orthorhombic Mg4Sn3 [Immm], neutral tin vacancy defect (next to 9 Mg and 3 Sn), 35-atom host supercell
functional: r²SCAN
density of states within about 0.4 eV of the Fermi level: 0.383 states/eV per atom

orthorhombic BiInTe [Pnma], (010) surface, slab thickness = 6.7 Å
functional: HSE
ionization potential: 4.60 eV

tetragonal BGaN2 [P-4m2]
functional: HSE
volume: 8.3 Å³/atom

orthorhombic Al2CuPd6 [Fmmm], (001) surface, slab thickness = 6.1 Å
functional: GGA-PBEsol
density of states within about 0.2 eV of the Fermi level: 0.417 states/eV per atom

CrAsSe [P213], neutral H interstitial, 24-atom cell
functional: GGA-PBEsol
remark: doubtful: the result may have an error that comes from the set-up or the analysis
largest spin moment on one atom: 2.850 μB

tetragonal Ag4Pd5Zn [P4/mmm], (110) surface, slab thickness = 4.0 Å
functional: r²SCAN
work function: 4.74 eV

hexagonal C2InNb4Ni [P-6m2], neutral indium-on-niobium antisite (site 2 of 2), 32-atom host supercell
functional: HSE
density of states within about 0.4 eV of the Fermi level: 0.373 states/eV per atom

monoclinic Pb2STe [C2/m], (001) surface, slab thickness = 7.2 Å
functional: HISS
ionization potential: 4.37 eV